[DD-PBE0 on HSE06 geometries] InGaZnO4 (space group P2/m, monoclinic), vacant oxygen site (Va(O)), Ga and Zn ordered in rows, charge +1, spin 1/2, on the O site with 3 In and 1 Zn at a mean 2.12 Å, about Cs symmetry, nucleus: In with 5 O at 2.12 to 2.20 Å, with the most spin (remark: this charge is never the stable one; the isotropic part lacks core polarization): Fermi contact hyperfine parameter a of ¹¹⁵In = 1031 MHz, axial component of the ¹¹⁵In hyperfine tensor, (A∥ − a_iso)/2 = 30.9 MHz
[PBEsol on HSE06 geometries] zinc-blende InP (space group F-43m), O on P's site next to S on P's site, charge +1, spin 1/2, about Cs symmetry, nucleus: In with 4 P at 2.55 to 2.58 Å, 7.05 Å from the atom with the most spin, mean of 2 alike (remark: this charge is never the stable one; the isotropic part lacks core polarization): Fermi contact hyperfine parameter a of ¹¹⁵In = 71.4 MHz, axial component of the ¹¹⁵In hyperfine tensor, (A∥ − a_iso)/2 = 2.47 MHz
[HSE06] beta-Ga2O3 (space group C2/m, monoclinic), beryllium substitutional on gallium paired with an indium substitutional on gallium (Be(Ga)–In(Ga)), charge 0, spin 1/2, on the Ga site with 4 O at a mean 1.84 Å and the Ga site with 6 O at a mean 2.00 Å, about C1 symmetry, nucleus: In with 6 O at 2.06 to 2.22 Å, part of the defect, 2.22 Å from the atom with the most spin (remark: the isotropic part lacks core polarization): Fermi contact hyperfine parameter a of ¹¹⁵In = -76.9 MHz, axial component of the ¹¹⁵In hyperfine tensor, (A∥ − a_iso)/2 = -2.99 MHz
[DD-PBE0 on HSE06 geometries] bixbyite In2O3 (space group Ia-3, cubic), iridium substitutional on indium (Ir(In)), charge +1, spin 1/2, on the In site with 6 O at a mean 2.18 Å, about Ci symmetry, nucleus: In with 6 O at 2.11 to 2.22 Å, 3.83 Å from the atom with the most spin, mean of 4 alike (remark: the isotropic part lacks core polarization): Fermi contact hyperfine parameter a of ¹¹⁵In = 9.33 MHz, axial component of the ¹¹⁵In hyperfine tensor, (A∥ − a_iso)/2 = 1.14 MHz
[DD-PBE0 on HSE06 geometries] diamond cubic Si (space group Fd-3m, cubic), indium at a substitutional site paired with platinum at a substitutional site (In(Si)–Pt(Si)), charge 0, spin 1/2, about Cs symmetry, nucleus: In with 3 Si at 2.54 to 2.55 Å and 1 Pt at 2.63 Å, part of the defect, 3.95 Å from the atom with the most spin (remark: the isotropic part lacks core polarization): Fermi contact hyperfine parameter a of ¹¹⁵In = -65.1 MHz, axial component of the ¹¹⁵In hyperfine tensor, (A∥ − a_iso)/2 = 7.81 MHz